Computed values

At the ωB97M-V/SMD//B3LYP-D4 with no outer waters level, aqueous [Cd(C10H12N2O8)(H2O)]²⁻ (distorted pentagonal bipyramidal, singlet, ligand bound by 2 amine N and 4 carboxyl O; ligand, in any protonation state: ethylenediaminetetraacetate) shows a q_IAO(Cd) of 1.54 e, an intrinsic atomic orbital charge on the ethylenediaminetetraacetate ligand of -3.57 e, an IAO charge on the water ligand of 0.03 e and an IAO charge on the most positive H of 0.423 e.